DFT results

Compound  Symmetry  Method  Magnetisation [T]  Spin polarisation at Fermi level [%]
CeOs2B2  Fddd  DFT-r2SCAN  0.074  66
CrNiPd14  Amm2  DFT-r2SCAN  0.065  -73
lanthanum iron silicide (LaFe2Si)  R3m  DFT-r2SCAN  0.57  -54
cerium cobalt zirconium sulfide (Ce2CoZrS5)  Cmc2_1  DFT-r2SCAN  0.004  4